Q: What does HSE06 hybrid DFT give for a neutral vacancy on the Mg sublattice (V_{Mg}) in Al3Mg2Ni [P63/mmc] (36-atom cell)?
A: The D(E) averaged from about 0.4 eV below to about 0.4 eV above E_F is 0.274 states/eV per atom.